Computed values

[DFT (PBEsol)] 180° polarization domain wall on the (010) plane of orthorhombic Hf₀.₅Zr₀.₅O₂ (space group No. 29, Pca2_1), with the tetragonal pattern reversed and the polar layers in register, which is locally Pbca, cations ordered in planes that alternate along c, at -2% biaxial strain across the polar axis (remark: not checked against measurements): domain wall formation energy (DWE) = -59.7 mJ/m², DW motion barrier for a uniform one-step displacement of the whole wall, O confined to its cation tetrahedron = 414.9 mJ/m², cross-wall polarization change (O staying in its cation tetrahedron) = 121.3 μC/cm2